Calculations on interstitial N at the coincidence interface of C54 TiSi2(001) with Ru(0001) (one solute per 0.79 nm² of interface, 1:3 commensurate surface cells, twist angle 29.9°, in-plane strains of 2% and 1.4% in Ru, axes chosen so that a < b < c) with DFT-r2SCAN (remark: not checked against measurements; an idealized interface, with no sites tried inside the Ru; the conductor would break within itself first) yield a free-surface segregation energy from an interstitial site in bulk TiSi2 (negative if bound) (solute on the TiSi2 fracture surface) of -2.27 eV.
With DFT-r2SCAN, we obtain for interstitial oxygen at the commensurate interface between C54-phase TiSi$_{2}$(001) and titanium-terminated TiN(111) (one solute per 1.38 nm² of interface, 7:19 surface-cell match, rotation angle 4.2°, TiN under -3.1% and -3.6% in-plane strain, a shortest, c longest) (remark: not checked against measurements; an idealized interface, with no sites tried inside the TiN; may not be fully relaxed; the host has moments that may be an artifact; the interface was relaxed in a higher electronic state; the conductor would break within itself first) a free-surface segregation energy from an interstitial site in bulk TiSi2 (negative if bound) (solute on the TiSi2 fracture surface) of -3.00 eV.
Calculations on interstitial B at the coincidence interface of C54 TiSi2(001) with bcc Ta(110) (one solute per 1.18 nm² of interface, 6:15 commensurate surface cells, twist angle 10.7°, in-plane strains of 1.6% and 0.2% in Ta, axes chosen so that a < b < c) with DFT-r2SCAN (remark: not checked against measurements; an idealized interface, with no sites tried inside the Ta; the conductor would break within itself first) yield a free-surface segregation energy from an interstitial site in bulk TiSi2 (negative if bound) (solute on the TiSi2 fracture surface) of -0.77 eV.
Calculations on interstitial F at the coincidence interface of C54 TiSi2(001) with Ta-terminated WC-type TaN(0001) (one solute per 1.38 nm² of interface, 7:19 surface-cell match, rotation angle 4.2°, TaN under -1.2% and -1.8% in-plane strain, a shortest, c longest) with DFT-r2SCAN (remark: not checked against measurements; an idealized interface, with no sites tried inside the TaN; the host has moments that may be an artifact; the conductor would break within itself first) yield a free-surface segregation energy from an interstitial site in bulk TiSi2 (negative if bound) (solute on the TiSi2 fracture surface) of -4.66 eV.